Simulation summary

formula & symmetry & system & theory & remark & result \\
\hline
scandium zirconium gallium nitride Sc2ZrGaN & P4/mmm & neutral Ga monovacancy, supercell size: 40 atoms & r²SCAN+SOC & - & density of states N(E) averaged over approximately EF ± 0.4 eV 0.550 states/eV per atom \\
intermetallic Ta8CaPd7 & Cm & two dopants in close proximity & HSE06 & - & density of states N(E) averaged over approximately EF ± 0.4 eV 0.543 states/eV per atom \\
Zr4Mo4SiGe3 & Pm & - & r2SCAN & - & V/N 17.3 A^3/atom \\
RaCoTeO6 & P312 & neutral interstitial Ra, supercell size: 27 atoms & mBEEF & - & density of states N(E) averaged over approximately EF ± 0.4 eV 0.348 states/eV per atom; spin polarisation in the vicinity of the Fermi level -46.12 %; net spin magnetization integrated over the cell 1 μ_B; maximum atom-resolved spin moment 0.220 μ_B \\
intermetallic Mg4Pd5Cu(1 0 1) & P4/mmm & 12.3 Å slab & HSE06 & - & theoretical energy band gap 0.00 eV \\
Sr3Pd7Ag2 & C2/m & Ni substituting for Ag, 1 in 6 & r2SCAN & - & density of states N(E) averaged over approximately EF ± 0.4 eV 0.399 states/eV per atom; spin polarisation in the vicinity of the Fermi level -10.93 %; net spin magnetization integrated over the cell 1.1 μ_B; maximum atom-resolved spin moment 0.858 μ_B \\
Fr2WOCl5 & I4mm & (100) surface, 3.6 Å film & HSE06 & doubtful: it includes the strain energy of another functional's geometry & surface energy γ 0.10 J/m^2 \\
barium gold tin antimonide BaAu2SnSb & I-4m2 & (1 0 0)-oriented surface, 7.1 Å slab & r²SCAN+D3(BJ)-ATM & - & electron work function 3.92 eV \\